Simulation summary

Crystal, System, Theory, Remark, Result
gas-phase exchange SiF4 + Si(CH3)3(N(CH3)2) = SiF3N(CH3)2 + SiF(CH3)3, -, PW6B95-D3(BJ)//ωB97X-D3(BJ), not checked against measurements, ΔH_rxn at 298 K -35.5 kJ/mol
vapor-phase ligand metathesis of Nb(CH3)3Cl2 with Zn(C2H5)2 giving Nb(C2H5)(CH3)2Cl2 and Zn(C2H5)(CH3), -, r2SCAN-D4//ωB97X-D3(BJ), not checked against measurements, ΔH_rxn at 298 K -16.0 kJ/mol
insertion B(CH3)3(g) + SiHCl(g) → CH3B(CH3)SiHClCH3(g), -, PBE0-D3(BJ)//ωB97X-D3(BJ), -, ΔH_rxn at 298 K -184.5 kJ/mol
vapor-phase protolysis SiCl2(CH3)(N(CH3)2) + HCl -> SiCl3N(CH3)2 + CH4, -, r2SCAN-D4//ωB97X-D3(BJ), -, ΔH_rxn at 298 K -85.2 kJ/mol
vapor-phase ligand metathesis of SiH2I2 with SnCl4 giving SiHClI2 and SnHCl3, -, r2SCAN-D4//ωB97X-D3(BJ), not checked against measurements, ΔH_rxn at 298 K -18.8 kJ/mol
gas-phase protolysis MoCp2Cl2 + HCOOH → Mo(HCOO)Cp2Cl + HCl, -, ωB97M-V//ωB97X-D3(BJ), this method missed its lab check on transition metals' reaction enthalpies, ΔH_rxn at 298 K 21.7 kJ/mol; free enthalpy of reaction Δ_rG at 100 °C and 1 bar 34.3 kJ/mol; free enthalpy of reaction Δ_rG at 200 °C and 1 bar 37.7 kJ/mol; free enthalpy of reaction Δ_rG at 300 °C and 1 bar 40.9 kJ/mol; free enthalpy of reaction Δ_rG at 400 °C and 1 bar 44.1 kJ/mol
gas-phase abstraction Ru(CH3)Cp(CO)2 + O → Ru(CH2)Cp(CO)2 + OH, -, r2SCAN-D4//ωB97X-D3(BJ), the same calculation in ωB97M-V missed its lab check on transition metals' reaction enthalpies, ΔH_rxn at 298 K -37.9 kJ/mol
gas-phase proton-transfer reaction NbCl5 + CH3CH2OH → Nb(CH3CH2O)Cl4 + HCl, -, ωB97M-V//ωB97X-D3(BJ), this method missed its lab check on transition metals' reaction enthalpies, ΔH_rxn at 298 K -46.1 kJ/mol; free enthalpy of reaction Δ_rG at 100 °C and 1 bar -42.6 kJ/mol; free enthalpy of reaction Δ_rG at 200 °C and 1 bar -41.0 kJ/mol; free enthalpy of reaction Δ_rG at 300 °C and 1 bar -39.4 kJ/mol; free enthalpy of reaction Δ_rG at 400 °C and 1 bar -37.8 kJ/mol
gas-phase ligand exchange Pt(CH3)2(cod) + TiCl4 → Pt(CH3)(cod)Cl + Ti(CH3)Cl3, "cod: 1,5-cyclooctadiene", r2SCAN-D4//ωB97X-D3(BJ), not checked against measurements, ΔH_rxn at 298 K 41.1 kJ/mol
vapor-phase ligand metathesis of WOF4 with TiCl4 giving WOClF3 and TiCl3F, -, CCSD(T)//ωB97X-D3(BJ), not checked against measurements, ΔH_rxn at 298 K 8.3 kJ/mol